Crystal  Case  Functional  Remark  Result
OH-terminated amorphous HfO2 (6.7 OH nm⁻²)  bis(cyclopentadienyl)dimethylhafnium adsorbed on a full inhibitor layer of acetylacetone (enol) (bound by Hacac + OH* → C5H7O2* + H2O; 3.3 per nm²), 1.19 nm² cell, gas at 10 Pa  transition-state theory on rev-vdW-DF2//r2SCAN+rVV10  not checked against measurements; one patch of a glass that a learned potential made; with estimated vibrations  log10 of the equilibrium fractional coverage by the intact molecule, ignoring reactions (250 °C) -9.4
clean Ru(0001)  H2O adsorbed on a full inhibitor layer of benzaldehyde (bound by benzaldehyde → C7H5O* + ½ H2; 2.5 per nm²), 1.57 nm² cell, gas at 10 Pa  transition-state theory on r2SCAN+rVV10  this method missed its lab check on layers' densities and losses; includes a rearrangement of the surface  log10 of the equilibrium fractional coverage by the intact molecule, ignoring reactions (250 °C) -6.3
OH-terminated amorphous SiO2 (4.1 OH nm⁻²)  octylphosphonic acid adsorbed, 2.90 nm² cell, gas at 10 Pa  transition-state theory on HSE06-D3(BJ)//r2SCAN+rVV10  not checked against measurements; one patch of a glass that a learned potential made; the slab has a lower form  log10 of the equilibrium fractional coverage by the intact molecule, ignoring reactions (250 °C) -0.1
amorphous Si3N4 with 4.3 NH2 and 4.3 NH per nm²  dimethylbis(methylcyclopentadienyl)hafnium adsorbed on a full inhibitor layer of acetic acid (bound by AcOH + NH2* → C2H3O2* + NH3; 4.3 per nm²), 1.16 nm² cell, gas at 10 Pa  transition-state theory on optB88-vdW//r2SCAN+rVV10  not checked against measurements; one patch of a glass that a learned potential made; the slab has a lower form; with estimated vibrations  log10 of the equilibrium fractional coverage by the intact molecule, ignoring reactions (250 °C) -3.7
TiN(100) (clean surface)  bis(ethylcyclopentadienyl)ruthenium adsorbed on a full inhibitor layer of hexafluoroacetylacetone (enol) (bound by Hhfac → C5HO2F6* + ½ H2; 2.8 per nm²), less one molecule per cell,, 1.78 nm² cell, gas at 10 Pa  transition-state theory on r2SCAN+rVV10  not checked against measurements; its electronic state is in doubt; with estimated vibrations  log10 of the equilibrium fractional coverage by the intact molecule, ignoring reactions (250 °C) -8.7
clean Mo(110)  MoO2Br2 adsorbed on a full inhibitor layer of acetic acid (bound by AcOH → C2H3O* + O* + ½ H2; 3.9 per nm²), 1.54 nm² cell, gas at 10 Pa  transition-state theory on r2SCAN+rVV10  not checked against measurements; with estimated vibrations  log10 of the equilibrium fractional coverage by the intact molecule, ignoring reactions (400 °C) 0.0
bare W(110)  HfCl4 adsorbed on a full inhibitor layer of pyrrole (bound by pyrrole → C4H4N* + ½ H2; 4.7 per nm²), 1.48 nm² cell, gas at 10 Pa  transition-state theory on optB88-vdW//r2SCAN+rVV10  not checked against measurements; with estimated vibrations  log10 of the equilibrium fractional coverage by the intact molecule, ignoring reactions (250 °C) -6.2
clean Cu(111)  ethanol adsorbed, 0.88 nm² cell, gas at 10 Pa  transition-state theory on r2SCAN+rVV10  -  log10 of the equilibrium fractional coverage by the intact molecule, ignoring reactions (250 °C) -6.0
OH-terminated amorphous Al2O3 (7.2 OH nm⁻²)  H2 adsorbed on a full inhibitor layer of isopropanol (bound by iPrOH + OH* → C3H7O* + H2O; 3.6 per nm²), 1.11 nm² cell, gas at 10 Pa  transition-state theory on ωB97M-V//r2SCAN+rVV10  r2SCAN+rVV10 missed its lab check on layers' densities and losses; one patch of a glass that a learned potential made; the slab has a lower form  log10 of the equilibrium fractional coverage by the intact molecule, ignoring reactions (250 °C) -8.2
Cu2O(100) with 5.6 bridging OH per nm² (a model of copper's native oxide)  HfCl4 adsorbed on a full inhibitor layer of bis(dimethylamino)dimethylsilane (bound by SiMe2(NMe2)2 + H* → SiC4H12N* + C2H7N; 1.4 per nm²), 1.43 nm² cell, gas at 10 Pa  transition-state theory on r2SCAN+rVV10  not checked against measurements; with estimated vibrations  log10 of the equilibrium fractional coverage by the intact molecule, ignoring reactions (250 °C) 0.0
pristine C54-TiSi2(001)  MoOCl4 adsorbed, 1.57 nm² cell, gas at 10 Pa  transition-state theory on r2SCAN+rVV10  not checked against measurements; a lower, reacted state exists; the slab has a lower form  log10 of the equilibrium fractional coverage by the intact molecule, ignoring reactions (250 °C) 0.0